| Compound | Symmetry | Case | Method | Remark | Result |
|---|---|---|---|---|---|
| Na2OsO4 | #189 | - | HSE06@PBE | - | calculated band-gap energy 1.6 eV |
| CdTiBi2 | #160 | - | DFT-LDA | - | calculated band-gap energy 0.0 eV |
| TiNiSi | #216 | - | GGA-PBEsol | - | c44 108.8 GPa; ν_VRH 0.254; polycrystalline longitudinal elastic wave velocity vl 7.554 km s⁻¹; transverse acoustic velocity vT in polycrystalline form 4.336 km s⁻¹; θD^el 595.0 K |
| CdCl2-type NiI2 | R-3m | - | rev-vdW-DF2 | not the ground state | net spin moment 0.7 μB/atom |
| Zr2HfGeO8 | Cm | - | HSE | - | calculated minimum vertical band gap 5.540 eV |
| Pb2CGe | #115 | under +0.75% shear between [001] and [100] | GGA-PBE | - | near-Fermi-level density of states (DOS, window half-width ≈ 0.2 eV) 0.336 states/eV per atom; E_strained − E_unstrained 0.113 meV atom⁻¹; shear stress τ 0.187 GPa |
| ordered ZnSi0.25Ge0.75N2 | #1 | - | PBE+D3(BJ) | - | directionally averaged hole effective mass (harmonic mean) 1.231 m₀ |
| 1T-HfS2 | - | -0.5% (0001) biaxial strain | HSE | - | calculated minimum vertical band gap 2.705 eV |
| ordered Sc0.4In0.4Al0.2N | #160 | -1.5% [0001] uniaxial strain | GGA-PBEsol | - | directionally averaged hole effective mass (harmonic mean) 0.608 m₀; E_strained − E_unstrained 3.071 meV atom⁻¹; axial stress under uniaxial loading (tensile positive) -5.663 GPa |
| ZnGeN2 | #187 | - | DFT-LDA | - | near-Fermi-level density of states (DOS, window half-width ≈ 0.2 eV) 0.364 states/eV per atom; average Fermi velocity 3.289 10⁵ m/s |
| Cs2CdZnO3 | #7 | - | GGA-PBEsol | - | unit-cell parameter a 6.257 Å; unit-cell edge length b 6.510 Å; lattice parameter c 6.957 Å; calculated density 6.334 g/cm3; ⟨dNN⟩ 2.262 Å; conventional unit-cell parameter β 114.5 ° |
| PtPdSi | F-43m | -3% uniaxial strain along [001] | PET-MAD-S 1.6 (machine-learned potential) | without LO-TO splitting | maximum zone-center phonon frequency (no LO-TO splitting) 320 1/cm |
| ordered W0.5Mo0.5Se0.5TeS0.5 | #156 | (0001) in-plane biaxial strain of +1.5%, no out-of-plane cell relaxation | r²SCAN | - | directionally averaged hole effective mass (harmonic mean) 0.909 m₀ |
| ordered AlP0.25As0.75 | #25 | using the Ga4PAs3 cell parameters | TPSS | - | average electron effective mass 0.30 m₀ |
| Y2Si3N4O3 melilite | - | - | GGA-PBE | - | calculated minimum vertical band gap 3.465 eV |
| Al3PAs2 | #44 | - | HSE06@PBE | - | calculated band-gap energy 2.1 eV |
| KNbO3 | Pm-3m | on the lattice of RbNbO3 | GGA-PBE | doubtful | directionally averaged hole effective mass (harmonic mean) 1.564 m₀ |
| ordered Hf0.5Zr0.5S2 | #10 | +1% (100) biaxial strain | PBE+D3(BJ) | without LO-TO splitting | maximum zone-center phonon frequency (no LO-TO splitting) 322 1/cm |
| VMoS4 | #12 | - | GGA-PBE | doubtful: it includes the strain energy of another functional's geometry | formation energy per atom -0.8 eV atom⁻¹ |
| MgSc2C2 | P-6m2 | +1% biaxial strain in the (0001) plane, other dimensions held | MACE-MPA-0 (machine-learned potential) | - | E_strained − E_unstrained 2.264 meV atom⁻¹; average in-plane normal stress (+ tensile, − compressive) 2.352 GPa |
| Na2BaMgPNO8 | #143 | +3.6% [11-20] uniaxial strain | PET-OMAD-S (machine-learned potential) | - | volume per atom 12 Å³/atom |
| Ga2GeSiO7 | #8 | - | GGA-PBEsol | - | average of the 6 shortest interatomic distances from the Ga site 2.078 Å |
| NiPS3 | #12 | (001) in-plane biaxial strain of +1%, no out-of-plane cell relaxation | rev-vdW-DF2 | - | net spin moment 0.0 μB/atom |
| CoNiB2 | #38 | -1.5% (001) biaxial strain | GGA-PBEsol | - | volume per atom 8 Å³/atom |
| SnZnO2 | P21/m | - | DFT-LDA | - | directionally averaged hole effective mass (harmonic mean) 1.299 m₀ |
| IrV2NbO8 | C2/m | - | GGA-PBE | - | near-Fermi-level density of states (DOS, window half-width ≈ 0.4 eV) 0.387 states/eV per atom; near-EF spin polarization 80.32 %; largest local magnetic moment (spin contribution) 1.010 μ_B |
| BiRuO3 | #161 | +2.4% [0001] uniaxial strain, lateral dimensions fixed | r²SCAN | - | near-Fermi-level density of states (DOS, window half-width ≈ 0.2 eV) 0.657 states/eV per atom; E_strained − E_unstrained 1.731 meV atom⁻¹; axial stress under uniaxial loading (tensile positive) 2.316 GPa |
| Hf3SnO8 | #215 | - | GGA-PBEsol | - | calculated band-gap energy 3.9 eV |
| L12 TiPd3 | - | - | GGA-PBEsol | doubtful | near-Fermi-level density of states (DOS, window half-width ≈ 0.2 eV) 0.324 states/eV per atom; average Fermi velocity 2.519 10⁵ m/s |
| lithium niobite (LiNbO2) | - | +0.5% (0001) biaxial strain | HSE06@PBE | - | calculated band-gap energy 2.3 eV |
| Si3P4 | #176 | pressure: 2 GPa | GGA-PBE | - | ΔV/V -2.478 % |
| InAlO3 | R-3c | - | MACE-MPA-0 (machine-learned potential) | - | bulk modulus 176 GPa |